Calculated properties

Calculations on O4Rh2Zn spinel with hybrid DFT (HSE06) yield a high-frequency dielectric constant of 5.68, a refractive index (RI) of 2.38, a birefringence of 0.000, a sub-bandgap reflectance of 0.167 and an α_el of 11.2 Å³ per formula unit.